DFT results

DFT (LDA) predicts that Rb2SeF4Br2 (I4/mmm) has a ΔE_f of -2.04 eV atom⁻¹. AM05 predicts that Be4Se3O (P-43m) has a reciprocal of the direction-averaged inverse hole effective mass of 0.463 m_0, a VRH shear modulus G of 65.61 GPa, a VRH Young's modulus of 160.1 GPa, an elastic constant C11 of 158.4 GPa and an elastic constant C12 of 63.80 GPa. r2SCANh predicts that half-Heusler SnIrNb has a calculated lowest direct band-gap energy E_dir of 1.894 eV. BEEF-vdW predicts that YBrCl2 (P1) has a calculated band-gap energy of 4.24 eV. GFN1-xTB (tight binding) predicts that GeSi3 (R3m) ((0001) in-plane biaxial strain of +1.6%) has a mean atomic volume of 23.1 Å³/atom. HSE06+D3(BJ) gives In3Ga5Se5S3 (P3m1) (at 2 GPa) (remark: without LO-TO splitting) a highest phonon wavenumber at q = 0 (without LO–TO splitting) of 341 1/cm. rMS-RPBEl predicts that TaTi2C3 (Immm) has a density of states N(E) averaged over approximately E_F ± 0.2 eV of 0.257 states/eV per atom. HSE12s gives LuRuSn (P4/nmm) a calculated band-gap energy of 0.00 eV. r2SCAN+SOC gives VMo2Si3 (Amm2) a mean atomic volume of 13.7 Å³/atom. DFT-r2SCAN gives InTlK2Cl8 (I-4) (under an applied pressure of 1 GPa) an a-axis lattice constant of 6.822 Å, a lattice constant c of 14.83 Å, a volumetric mass density of 3.276 g/cm3, a ⟨d_NN⟩ of 2.538 Å, a shortest bond length from In to its first coordination sphere of 2.385 Å and a maximum first-shell In–neighbour separation r_max of 2.385 Å. AM05 predicts that SnHgAg2S3Se (Cm) (uniaxial [010] strain of -2%) has a calculated band-gap energy of 0.00 eV. vdW-DF-C09 predicts that In7Zn2 (P-31m) (remark: without LO-TO splitting) has a highest phonon wavenumber at q = 0 (without LO–TO splitting) of 141 1/cm. DFT-r2SCAN gives CuRh2 (I4/mmm) an e-ph resistivity at 300 K (I ∥ ab) of 14.49 μΩ·cm, a phonon-limited resistivity along the c axis at 300 K of 14.16 μΩ·cm, an electron-phonon interaction constant lambda of 0.479 and an electronic mean free path ℓ at 300 K of 4.416 nm. MACE-MPA-0 (machine-learned potential) gives Nb3Ta (Cmcm) (remark: without LO-TO splitting) a highest phonon wavenumber at q = 0 (without LO–TO splitting) of 205 1/cm. WC gives WTi2 (I4/mmm) a density of states N(E) averaged over approximately E_F ± 0.2 eV of 1.708 states/eV per atom and a mean carrier speed at the Fermi energy of 2.641 10⁵ m/s. DFT (LDA) gives Zn5S4Se (R3m) a calculated lowest direct band-gap energy E_dir of 1.519 eV.